First-principles data

Compound & Case & Theory & Remark & Result \\
\hline
the aqueous cleavage of the Si-C bond of Si(OSiH3)3-CH3 (a cluster model of a low-k organosilicate) by water (helped by NH3) & 3 further explicit waters, etchant at 1 mol/L, associative path & LC-ωPBE-D3(BJ)/SMD//B3LYP-D4 & this method missed its lab check & Gibbs free energy of association of the separated reactants into the reactant complex at 25 °C 32.1 kJ mol⁻¹; Gibbs free energy of the first transition state (Si-O bond formation and H transfer) relative to the separated reactants at 25 °C 66.4 kJ mol⁻¹; G_rel of the intermediate (adduct, 25 °C, separated reactants as reference) 58.5 kJ mol⁻¹; free energy of the second transition state (Si–C bond breaking and hydrogen transfer) relative to the isolated reactants at 25 °C 175.6 kJ mol⁻¹; relative Gibbs energy of the post-reaction complex (25 °C, separated reactants as zero) -71.7 kJ mol⁻¹ \\
the aqueous cleavage of the Si-O bond of Si(OH)3-OSiH3 (a cluster model of SiO2) by HF2⁻ with NH4⁺ & 3 further explicit waters, etchant at 1 mol/L, its parts already together, associative path & LC-ωPBE-D3(BJ)/SMD//B3LYP-D4 & this method missed its lab check & Gibbs free energy of association of the separated reactants into the reactant complex at 25 °C 13.9 kJ mol⁻¹; ΔG_TS1 relative to the sum of the isolated reactants (Si–F bond making, T = 25 °C) 53.8 kJ mol⁻¹; free-energy difference at 25 °C (first intermediate, an adduct, minus separated reactants) 36.2 kJ mol⁻¹; G_rel of intermediate 2 (adduct, 25 °C, reference: reactants at infinite separation) 38.9 kJ mol⁻¹; relative Gibbs energy of TS3 (Si-O scission, 25 °C, separated reactants = 0) 47.8 kJ mol⁻¹; relative Gibbs energy of the post-reaction complex (25 °C, separated reactants as zero) 15.9 kJ mol⁻¹ \\
Si–Si bond breaking by F⁻ attack on Si(OH)₃-SiH₃ in water (cluster model for Si) & 4 extra explicit H2O, [etchant] = 1 M, associative pathway & ωB97M-V/C-PCM//B3LYP-D4 & this method missed its lab check & Gibbs free energy of association of the separated reactants into the reactant complex at 25 °C 2.1 kJ mol⁻¹; ΔG_TS1 relative to the sum of the isolated reactants (Si–F bond making, T = 25 °C) 32.3 kJ mol⁻¹; free-energy difference at 25 °C (first intermediate, an adduct, minus separated reactants) 16.2 kJ mol⁻¹; G_rel of the second TS (Si–Si bond rupture, 25 °C, zero at the isolated reactants) 34.3 kJ mol⁻¹; ΔG(separated reactants → Int2) at 25 °C, with the bond cleaved and a new substituent on the central atom 6.1 kJ mol⁻¹; G(TS3, H transfer) − G(isolated reactants) at 25 °C 8.1 kJ mol⁻¹ \\
aqueous oxidation of the Si-H bond of Si(OSiH3)2(SiH3)-H (a cluster model of silicon's native oxide) by HO2⁻ & stepwise oxidation mechanism, 3 additional explicit waters, etchant concentration 1 mol/L & LC-ωPBE-D3(BJ)/SMD//B3LYP-D4 & this method missed its lab check & Gibbs free energy of association of the separated reactants into the reactant complex at 25 °C 26.9 kJ mol⁻¹; G_rel of the intermediate (adduct, 25 °C, separated reactants as reference) 1.0 kJ mol⁻¹; second transition-state free energy at 25 °C for oxygen–hydrogen bond formation with hydrogen transfer and cleavage of the Si–H and O–O bonds, referenced to infinitely separated reactants 73.0 kJ mol⁻¹; relative Gibbs energy of the post-reaction complex (25 °C, separated reactants as zero) -467.7 kJ mol⁻¹ \\
cleavage of the Si–O bond in Si(CH₃)(OH)₂-OSi(OH)₃, a molecular model of low-k organosilicate glass, by the F⁻ ion in water & 3 extra explicit H2O, [etchant] = 1 M, associative pathway & LC-ωPBE-D3(BJ)/SMD//B3LYP-D4 & this method missed its lab check & Gibbs free energy of association of the separated reactants into the reactant complex at 25 °C 7.4 kJ mol⁻¹; ΔG_TS1 relative to the sum of the isolated reactants (Si–F bond making, T = 25 °C) 55.5 kJ mol⁻¹; G_rel of the intermediate (adduct, 25 °C, separated reactants as reference) 42.5 kJ mol⁻¹; Gibbs energy of the Si–O cleavage transition state (TS2) at 25 °C measured from the reactants at infinite separation 70.6 kJ mol⁻¹; relative Gibbs energy of the post-reaction complex (25 °C, separated reactants as zero) 45.6 kJ mol⁻¹ \\
the aqueous cleavage of the Si-N bond of Si(NH2)2(OH)-NHSiH3 (a cluster model of silicon nitride) by HF2⁻ & 3 further explicit waters, etchant at 1 mol/L, associative path & LC-ωPBE-D3(BJ)/SMD//B3LYP-D4 & this method missed its lab check & Gibbs free energy of association of the separated reactants into the reactant complex at 25 °C 15.8 kJ mol⁻¹; ΔG_TS1 relative to the sum of the isolated reactants (Si–F bond making, T = 25 °C) 39.9 kJ mol⁻¹; free-energy difference at 25 °C (first intermediate, an adduct, minus separated reactants) -30.6 kJ mol⁻¹; G_rel of intermediate 2 (adduct, 25 °C, reference: reactants at infinite separation) 48.9 kJ mol⁻¹; G_rel of the 3rd intermediate (adduct, T = 25 °C, zero at isolated reactants) 12.9 kJ mol⁻¹; relative Gibbs energy of the post-reaction complex (25 °C, separated reactants as zero) -40.2 kJ mol⁻¹ \\
aqueous cleavage of the Ti-N bond of Ti(OOH)(OH)2-NHTi(OH)3 (a cluster model of titanium nitride in peroxide) by HF with H3O⁺ & with 3 extra waters treated explicitly, 1 mol L⁻¹ preassembled etchant, metal first coordinates the incoming group & LC-ωPBE-D3(BJ)/SMD//B3LYP-D4 & this method missed its lab check; includes the metal's uptake of water; the metal may hold too few waters; forms with a further bridge, which can be much lower, were left out & Gibbs free energy of association of the separated reactants into the reactant complex at 25 °C -11.2 kJ mol⁻¹; Gibbs free energy of the first transition state (Ti-F bond formation and H transfer) relative to the separated reactants at 25 °C 8.4 kJ mol⁻¹; free energy at 25 °C of the intermediate with the bond unbroken and a new non-aqua ligand on the metal centre, relative to the isolated reactants -50.7 kJ mol⁻¹; relative Gibbs energy of the post-reaction complex (25 °C, separated reactants as zero) -90.0 kJ mol⁻¹ \\
the aqueous cleavage of the Si-Ge bond of Si(GeH3)2(OH)-GeH3 (a cluster model of SiGe) by HF2⁻ & 3 further explicit waters, etchant at 1 mol/L, associative path & LC-ωPBE-D3(BJ)/SMD//B3LYP-D4 & this method missed its lab check & Gibbs free energy of association of the separated reactants into the reactant complex at 25 °C 23.2 kJ mol⁻¹; free energy of TS1 with respect to the isolated reactants at 25 °C (Si–F formation with 2 H transfers) 62.6 kJ mol⁻¹; free-energy difference at 25 °C (first intermediate, an adduct, minus separated reactants) 50.3 kJ mol⁻¹; Gibbs energy of the Si–Ge cleavage transition state (TS2) at 25 °C measured from the reactants at infinite separation 79.4 kJ mol⁻¹; relative Gibbs energy of IM3 at 25 °C (bond broken, new group bound to the center, separated reactants = 0) 83.4 kJ mol⁻¹; Gibbs free energy of the fourth transition state (H transfer) relative to the separated reactants at 25 °C 84.9 kJ mol⁻¹ \\
splitting of the Si–N linkage of SiF₃-N(SiH₃)₂ (a molecular model of silicon nitride) by a pair of HF molecules in aqueous media & 3 more waters included explicitly, 1 mol dm⁻³ etchant with its components already associated, proceeds associatively & r2SCAN-D4/SMD//B3LYP-D4 & this method missed its lab check & Gibbs free energy of association of the separated reactants into the reactant complex at 25 °C 24.5 kJ mol⁻¹; free energy of TS1 with respect to the isolated reactants at 25 °C (Si–F formation with 2 H transfers) 32.8 kJ mol⁻¹; free-energy difference at 25 °C (first intermediate, an adduct, minus separated reactants) 5.7 kJ mol⁻¹; ΔG of TS2 vs. separated reactants (H transfer, 25 °C) 14.3 kJ mol⁻¹; G_rel of intermediate 2 (adduct, 25 °C, reference: reactants at infinite separation) 8.1 kJ mol⁻¹; relative Gibbs energy of the third transition state (Si-O bond formation, 25 °C, separated reactants = 0) 18.1 kJ mol⁻¹ \\
aqueous cleavage of the Si-N bond of SiCl(OH)2-NHSiH3 (a cluster model of nitride with leftover Cl) by HF2⁻ & 3 further explicit waters, etchant at 1 mol/L & LC-ωPBE-D3(BJ)/SMD//B3LYP-D4 & this method missed its lab check & Gibbs free energy of association of the separated reactants into the reactant complex at 25 °C 11.2 kJ mol⁻¹; relative Gibbs energy of the post-reaction complex (25 °C, separated reactants as zero) -37.1 kJ mol⁻¹ \\
the aqueous cleavage of the Si-O bond of SiH(OH)2-OSiH3 (a cluster model of hydrogen silsesquioxane) by HF2⁻ & 3 further explicit waters, etchant at 1 mol/L, associative path & ωB97M-V/SMD//B3LYP-D4 & this method missed its lab check & Gibbs free energy of association of the separated reactants into the reactant complex at 25 °C 13.6 kJ mol⁻¹; ΔG_TS1 relative to the sum of the isolated reactants (Si–F bond making, T = 25 °C) 36.3 kJ mol⁻¹; G_rel of the intermediate (adduct, 25 °C, separated reactants as reference) 27.0 kJ mol⁻¹; Gibbs free energy ΔG at 25 °C of the second transition state, in which the Si–O bond breaks and H is transferred, referenced to infinitely separated reactants 32.2 kJ mol⁻¹; relative Gibbs energy of the post-reaction complex (25 °C, separated reactants as zero) 9.0 kJ mol⁻¹ \\
acid hydrolysis of the Ti–O bond in the TiO₂ cluster model TiF₃-OTi(OH)₃ by aqueous H₃O⁺ & 3 additional explicit water molecules, 1 M etchant, hydrolysis & LC-ωPBE-D3(BJ)/SMD//B3LYP-D4 & this method missed its lab check; probably too high, as the hydronium must stay beside the bond; includes the metal's uptake of water; the metal may hold too few waters; forms with a further bridge, which can be much lower, were left out & Gibbs free energy of association of the separated reactants into the reactant complex at 25 °C -4.9 kJ mol⁻¹; ΔG‡ (Ti–O cleavage, 25 °C, vs. separated reactants) 46.2 kJ mol⁻¹; relative Gibbs energy of the post-reaction complex (25 °C, separated reactants as zero) 39.0 kJ mol⁻¹ \\
aqueous Ge-Si scission with F⁻ as the etching species (Ge(GeH₃)₂(OH)-SiH₃ cluster for SiGe) & adduct-free direct pathway, 1 M etchant, 3 added explicit waters & ωB97M-V/C-PCM//B3LYP-D4 & this method missed its lab check & Gibbs free energy of association of the separated reactants into the reactant complex at 25 °C 29.2 kJ mol⁻¹; Gibbs free energy of the intermediate (bond cleaved, new group on the central atom) relative to the separated reactants at 25 °C 131.0 kJ mol⁻¹; ΔG of TS2 vs. separated reactants (H transfer, 25 °C) 136.6 kJ mol⁻¹; relative Gibbs energy of the post-reaction complex (25 °C, separated reactants as zero) 40.2 kJ mol⁻¹ \\
aqueous oxidation of the Ge-Ge bond of GeH2(GeH3)-GeH3 (a cluster model of germanium) by H2O2 with HCl & 3 more explicit waters, c(etchant) = 1 mol/L, etchant preassembled, oxidation in one step & ωB97M-V/SMD//B3LYP-D4 & this method missed its lab check & Gibbs free energy of association of the separated reactants into the reactant complex at 25 °C 28.0 kJ mol⁻¹; relative Gibbs energy of the post-reaction complex (25 °C, separated reactants as zero) -335.8 kJ mol⁻¹ \\
aqueous reaction of H₃PO₄ with Si(NH₂)₂(OH)–NH₂ (a molecular model of silicon nitride) to cleave the Si–N linkage & 3 extra explicit H2O, [etchant] = 1 M, associative pathway & ωB97M-V/SMD//B3LYP-D4 & this method missed its lab check & Gibbs free energy of association of the separated reactants into the reactant complex at 25 °C -10.4 kJ mol⁻¹; Gibbs free energy of the first transition state (Si-O bond formation and H transfer) relative to the separated reactants at 25 °C 5.1 kJ mol⁻¹; free-energy difference at 25 °C (first intermediate, an adduct, minus separated reactants) -73.4 kJ mol⁻¹; G_rel of intermediate 2 (adduct, 25 °C, reference: reactants at infinite separation) -73.7 kJ mol⁻¹; Gibbs energy of the Si–N cleavage transition state (TS2) at 25 °C measured from the reactants at infinite separation -31.4 kJ mol⁻¹; relative Gibbs energy of the post-reaction complex (25 °C, separated reactants as zero) -73.5 kJ mol⁻¹ \\
aqueous reaction of NH₃ with Si(NH₂)₂F–NHSiH₃ (a molecular model of silicon nitride) to cleave the Si–N linkage & 3 extra explicit H2O, [etchant] = 1 M, associative pathway & LC-ωPBE-D3(BJ)/SMD//B3LYP-D4 & this method missed its lab check & Gibbs free energy of association of the separated reactants into the reactant complex at 25 °C 30.1 kJ mol⁻¹; free-energy difference at 25 °C (first intermediate, an adduct, minus separated reactants) 23.6 kJ mol⁻¹; ΔG of TS2 vs. separated reactants (H transfer, 25 °C) 23.3 kJ mol⁻¹; G_rel of intermediate 2 (adduct, 25 °C, reference: reactants at infinite separation) -17.7 kJ mol⁻¹; relative Gibbs energy of the third transition state (Si-N bond formation, 25 °C, separated reactants = 0) 49.3 kJ mol⁻¹; G_rel of the 3rd intermediate (adduct, T = 25 °C, zero at isolated reactants) 29.2 kJ mol⁻¹ \\
the aqueous cleavage of the Si-O bond of Si(OH)2F-OSi(OH)3 (a cluster model of SiO2) by H3PO4 with H3O⁺ & 3 further explicit waters, etchant at 1 mol/L, its parts already together, associative path & LC-ωPBE-D3(BJ)/SMD//B3LYP-D4 & this method missed its lab check & Gibbs free energy of association of the separated reactants into the reactant complex at 25 °C 1.7 kJ mol⁻¹; ΔG_TS1 relative to the sum of the isolated reactants (Si–O bond making, T = 25 °C) 44.6 kJ mol⁻¹; free-energy difference at 25 °C (first intermediate, an adduct, minus separated reactants) 30.9 kJ mol⁻¹; ΔG of TS2 vs. separated reactants (H transfer, 25 °C) 51.0 kJ mol⁻¹; G_rel of intermediate 2 (adduct, 25 °C, reference: reactants at infinite separation) 44.4 kJ mol⁻¹; relative Gibbs energy of TS3 (Si-O scission, 25 °C, separated reactants = 0) 46.6 kJ mol⁻¹ \\
the aqueous cleavage of the Si-H bond of SiH2(SiH3)-H (a cluster model of silicon) by HF2⁻ & 3 further explicit waters, etchant at 1 mol/L, associative path & ωB97M-V/SMD//B3LYP-D4 & this method missed its lab check & Gibbs free energy of association of the separated reactants into the reactant complex at 25 °C 29.6 kJ mol⁻¹; free energy of TS1 with respect to the isolated reactants at 25 °C (Si–F formation with 2 H transfers) 67.4 kJ mol⁻¹; G_rel of the intermediate (adduct, 25 °C, separated reactants as reference) 62.0 kJ mol⁻¹; ΔG‡ of TS2 (Si–H scission with H transfer, 25 °C) measured from the separated reactants 72.4 kJ mol⁻¹; relative Gibbs energy of the post-reaction complex (25 °C, separated reactants as zero) -57.0 kJ mol⁻¹ \\
the aqueous cleavage of the Si-O bond of Si(OSiH3)(CH3)2-OSiH3 (a cluster model of a low-k organosilicate) by water (helped by H3PO4) & 3 further explicit waters, etchant at 1 mol/L, direct path with no adduct & ωB97M-V/C-PCM//B3LYP-D4 & this method missed its lab check & Gibbs free energy of association of the separated reactants into the reactant complex at 25 °C 30.0 kJ mol⁻¹; Gibbs energy of activation Δ‡G at 25 °C referenced to the separated reactants (Si–O bond making and breaking, 4 hydrogen transfers) 112.9 kJ mol⁻¹; relative Gibbs energy of the post-reaction complex (25 °C, separated reactants as zero) 42.4 kJ mol⁻¹ \\
aqueous-phase HF attack cleaving the Zr–N linkage of the Zr(OH)₃-NHZr(OH)₃ cluster representing an oxidized zirconium nitride surface & explicit solvation by 3 further H2O, 1 mol dm⁻³ etchant, mechanism in which the metal first coordinates the new ligand & LC-ωPBE-D3(BJ)/SMD//B3LYP-D4 & this method missed its lab check; includes the metal's uptake of water; the metal may hold too few waters; forms with a further bridge, which can be much lower, were left out & Gibbs free energy of association of the separated reactants into the reactant complex at 25 °C -144.6 kJ mol⁻¹; ΔG_TS1 relative to the sum of the isolated reactants (Zr–F bond making, T = 25 °C) -121.3 kJ mol⁻¹; free energy at 25 °C of the intermediate with the bond unbroken and a new non-aqua ligand on the metal centre, relative to the isolated reactants -174.4 kJ mol⁻¹; relative Gibbs energy of the post-reaction complex (25 °C, separated reactants as zero) -230.0 kJ mol⁻¹ \\
Si-N bond breaking by H2O (aqueous, Si3N4 cluster model Si(NH₂)₂F-N(SiH₃)₂) & +3 explicit H2O, pure H2O, associative & ωB97M-V/C-PCM//B3LYP-D4 & this method missed its lab check & Gibbs free energy of association of the separated reactants into the reactant complex at 25 °C 27.2 kJ mol⁻¹; free-energy difference at 25 °C (first intermediate, an adduct, minus separated reactants) 50.9 kJ mol⁻¹; Gibbs energy ΔG at 25 °C of transition state 2 (3 hydrogen transfers) referenced to infinitely separated reactants 73.2 kJ mol⁻¹; G_rel of intermediate 2 (adduct, 25 °C, reference: reactants at infinite separation) -2.5 kJ mol⁻¹; G(TS3, H transfer) − G(isolated reactants) at 25 °C 34.9 kJ mol⁻¹; G_rel of the 3rd intermediate (adduct, T = 25 °C, zero at isolated reactants) 36.4 kJ mol⁻¹ \\
Ge-Ge bond-breaking attack of OH⁻(aq) on the GeH₂F-GeH₃ cluster model of germanium & 3 extra explicit H2O, [etchant] = 1 M, associative pathway & ωB97M-V/SMD//B3LYP-D4 & this method missed its lab check & Gibbs free energy of association of the separated reactants into the reactant complex at 25 °C 33.8 kJ mol⁻¹; free-energy difference at 25 °C (first intermediate, an adduct, minus separated reactants) -5.1 kJ mol⁻¹; ΔG(separated reactants → Int2) at 25 °C, with the bond cleaved and a new substituent on the central atom 56.2 kJ mol⁻¹; G(TS3, H transfer) − G(isolated reactants) at 25 °C 78.1 kJ mol⁻¹; relative Gibbs energy of the post-reaction complex (25 °C, separated reactants as zero) -12.5 kJ mol⁻¹ \\
aqueous Si-O scission with the HF/H₃O⁺ pair as the etchant (Si(OH)₃-OSiF₃ cluster for SiO₂) & 3 more waters included explicitly, 1 mol dm⁻³ etchant with its components already associated, proceeds associatively & PBE0-D3(BJ)/SMD//B3LYP-D4 & this method missed its lab check & Gibbs free energy of association of the separated reactants into the reactant complex at 25 °C 24.2 kJ mol⁻¹; Gibbs free energy of the first transition state (Si-F bond formation and H transfer) relative to the separated reactants at 25 °C 50.2 kJ mol⁻¹; G_rel of the intermediate (adduct, 25 °C, separated reactants as reference) 25.4 kJ mol⁻¹; Gibbs free energy ΔG at 25 °C of the second transition state, in which the Si–O bond breaks and H is transferred, referenced to infinitely separated reactants 44.3 kJ mol⁻¹; relative Gibbs energy of the post-reaction complex (25 °C, separated reactants as zero) 15.3 kJ mol⁻¹ \\
aqueous Si-Ge scission with F⁻ as the etching species (SiH(GeH₃)₂-GeH₃ cluster for SiGe) & 3 extra explicit H2O, [etchant] = 1 M, associative pathway & LC-ωPBE-D3(BJ)/SMD//B3LYP-D4 & this method missed its lab check & Gibbs free energy of association of the separated reactants into the reactant complex at 25 °C 36.9 kJ mol⁻¹; ΔG_TS1 relative to the sum of the isolated reactants (Si–F bond making, T = 25 °C) 79.7 kJ mol⁻¹; free-energy difference at 25 °C (first intermediate, an adduct, minus separated reactants) 67.9 kJ mol⁻¹; ΔG(separated reactants → Int2) at 25 °C, with the bond cleaved and a new substituent on the central atom 103.1 kJ mol⁻¹; ΔG(TS3) vs. separated reactants (Si–O formation, H transfer, 25 °C) 112.6 kJ mol⁻¹; relative Gibbs energy of the post-reaction complex (25 °C, separated reactants as zero) 8.5 kJ mol⁻¹ \\
aqueous wet-etch step in which two HF together break the Mo-O bond of the MoO₃ model MoO₂(OH)-OMoO₂OH & with 3 extra waters treated explicitly, 1 mol L⁻¹ preassembled etchant, metal first coordinates the incoming group & r2SCAN-D4/SMD//B3LYP-D4 & this method missed its lab check; includes the metal's uptake of water; the metal may hold too few waters; forms with a further bridge, which can be much lower, were left out & Gibbs free energy of association of the separated reactants into the reactant complex at 25 °C 7.0 kJ mol⁻¹; ΔG_TS1 relative to the sum of the isolated reactants (Mo–F bond making, T = 25 °C) 21.4 kJ mol⁻¹; Gibbs free energy of the first intermediate (bond intact, new non-water ligand on the metal) relative to the separated reactants at 25 °C -14.1 kJ mol⁻¹; ΔG(separated reactants → TS2) for Mo–F bond formation with transfer of H at 25 °C -3.6 kJ mol⁻¹; second-intermediate free energy referenced to the free reactants (bond not yet broken, entering group other than water bonded to the metal, 25 °C) -28.2 kJ mol⁻¹; G(TS3, H transfer) − G(isolated reactants) at 25 °C -21.4 kJ mol⁻¹ \\
splitting of Si(OSiH₃)₂(CH₃)–OSiH₃ (a cluster mimicking low-k organosilica) at the Si–O bond by OH⁻ under aqueous conditions & 3 extra explicit H2O, [etchant] = 1 M, associative pathway & ωB97M-V/C-PCM//B3LYP-D4 & this method missed its lab check & Gibbs free energy of association of the separated reactants into the reactant complex at 25 °C 47.2 kJ mol⁻¹; ΔG_TS1 relative to the sum of the isolated reactants (Si–O bond making, T = 25 °C) 54.4 kJ mol⁻¹; G_rel of the intermediate (adduct, 25 °C, separated reactants as reference) 20.9 kJ mol⁻¹; Gibbs energy of the Si–O cleavage transition state (TS2) at 25 °C measured from the reactants at infinite separation 36.2 kJ mol⁻¹; relative Gibbs energy of the post-reaction complex (25 °C, separated reactants as zero) -4.5 kJ mol⁻¹ \\
splitting of Si(CH₃)₂(OH)–CH₃ (a cluster mimicking low-k organosilica) at the Si–C bond by HF₂⁻ under aqueous conditions & adduct-free direct pathway, 1 M etchant, 3 added explicit waters & DLPNO-CCSD(T)/CBS//B3LYP-D4 plus ωB97M-V/SMD solvation & this method missed its lab check & Gibbs free energy of association of the separated reactants into the reactant complex at 25 °C 22.8 kJ mol⁻¹; Gibbs energy of the transition state relative to the separated reactants (Si-F forms, Si-C breaks and H transfer, 25 °C) 166.6 kJ/mol; relative Gibbs energy of the post-reaction complex (25 °C, separated reactants as zero) -86.2 kJ mol⁻¹ \\
aqueous cleavage of the Si-O bond of SiH(OH)2-OSiH3 (a cluster model of hydrogen silsesquioxane) by water (helped by H3PO4) & 3 extra explicit H2O, [etchant] = 1 M, associative pathway & ωB97M-V/C-PCM//B3LYP-D4 & this method missed its lab check & Gibbs free energy of association of the separated reactants into the reactant complex at 25 °C 10.8 kJ mol⁻¹; free-energy difference at 25 °C (first intermediate, an adduct, minus separated reactants) 57.1 kJ mol⁻¹; G_rel of intermediate 2 (adduct, 25 °C, reference: reactants at infinite separation) 83.7 kJ mol⁻¹; relative Gibbs energy of the post-reaction complex (25 °C, separated reactants as zero) 33.5 kJ mol⁻¹ \\
aqueous cleavage of the Si-O bond of SiH(OSiH3)2-OSiH3 (a cluster model of hydrogen silsesquioxane) by acid hydrolysis with H3O⁺ & 3 extra explicit H2O, [etchant] = 1 M, associative pathway & ωB97M-V/C-PCM//B3LYP-D4 & this method missed its lab check; probably too high, as the hydronium must stay beside the bond & Gibbs free energy of association of the separated reactants into the reactant complex at 25 °C 51.6 kJ mol⁻¹; Gibbs free energy of the first transition state (Si-O bond formation and H transfer) relative to the separated reactants at 25 °C 90.6 kJ mol⁻¹; free-energy difference at 25 °C (first intermediate, an adduct, minus separated reactants) 79.8 kJ mol⁻¹; G_rel of intermediate 2 (adduct, 25 °C, reference: reactants at infinite separation) 81.6 kJ mol⁻¹; Gibbs free energy ΔG at 25 °C of the second transition state, in which the Si–O bond breaks and H is transferred, referenced to infinitely separated reactants 91.4 kJ mol⁻¹; relative Gibbs energy of the post-reaction complex (25 °C, separated reactants as zero) 67.6 kJ mol⁻¹ \\
the aqueous cleavage of the Si-C bond of SiF-CH2 at a corner of the cage Si4(CH2)6, whose other corners bear H (a cluster model of SiC) by F⁻ & 3 further explicit waters, etchant at 1 mol/L, associative path & r2SCAN-D4/SMD//B3LYP-D4 & this method missed its lab check & Gibbs free energy of association of the separated reactants into the reactant complex at 25 °C 33.3 kJ mol⁻¹; ΔG_TS1 relative to the sum of the isolated reactants (Si–F bond making, T = 25 °C) 93.7 kJ mol⁻¹; G_rel of the intermediate (adduct, 25 °C, separated reactants as reference) 89.3 kJ mol⁻¹; Gibbs free energy of TS2 (Si–C bond cleavage with 2 H transfers) relative to the separated reactants at 25 °C 155.2 kJ mol⁻¹; relative Gibbs energy of the post-reaction complex (25 °C, separated reactants as zero) -30.3 kJ mol⁻¹ \\
aqueous Ga–P oxidation reaction between H₂O₂ and the Ga(OH)₂(H₂O)–PH₂ molecular cluster model of GaP & stepwise oxidation mechanism, 3 additional explicit waters, etchant concentration 1 mol/L & DLPNO-CCSD(T)/CBS//B3LYP-D4 plus ωB97M-V/SMD solvation & this method missed its lab check; includes the metal's uptake of water; the metal may hold too few waters & Gibbs free energy of association of the separated reactants into the reactant complex at 25 °C 0.7 kJ mol⁻¹; Gibbs energy of the first transition state relative to the separated reactants (P-O forms, O-O breaks and 2 H transfers, 25 °C) 98.2 kJ/mol; Gibbs energy of the first intermediate relative to the separated reactants (with the bond whole and no new group other than water on the metal after the oxidant has split, 25 °C) -319.4 kJ/mol; ΔG_TS2 relative to the free reactants (Ga-O bond forming, T = 25 °C) -300.0 kJ mol⁻¹; Gibbs energy of the second intermediate relative to the separated reactants (with the bond whole and a new group other than water on the metal after the oxidant has split, 25 °C) -308.0 kJ/mol; relative Gibbs energy of the post-reaction complex (25 °C, separated reactants as zero) -341.8 kJ mol⁻¹ \\
Ge–H bond cleavage in the germanium cluster model GeH(GeH₃)₂-H by OH⁻ in aqueous solution & adduct-free direct pathway, 1 M etchant, 3 added explicit waters & ωB97M-V/SMD//B3LYP-D4 & this method missed its lab check & Gibbs free energy of association of the separated reactants into the reactant complex at 25 °C 34.0 kJ mol⁻¹; Gibbs free energy of the intermediate (bond cleaved, new group on the central atom) relative to the separated reactants at 25 °C 115.2 kJ mol⁻¹; ΔG of TS2 vs. separated reactants (H transfer, 25 °C) 120.5 kJ mol⁻¹; relative Gibbs energy of the post-reaction complex (25 °C, separated reactants as zero) 21.3 kJ mol⁻¹ \\